Simulation summary

Crystal	System	Method	Remark	Quadrupole coupling C_Q of ¹¹⁵In [MHz]
non-crystalline InGaZnO₄ formed by cooling at 3 kelvin per picosecond	In atom (bonded to 6 O; to 5 O without the defect; 3.59 Å from the defect) at interstitial H (charge -1; as a hydroxyl; nearest metals Ga at 2.4 Å, Zn at 2.5 Å, Ga at 2.5 Å, Zn at 2.7 Å and Zn at 2.8 Å)	HSE06 on r²SCAN geometries	such values missed their lab check, which had only other elements; a learned potential made the glass; it may ionize in a larger cell; metals trap two of the electrons, and in HSE06 such forms are almost never as stable as charge +1; includes a lasting rearrangement of the glass	-373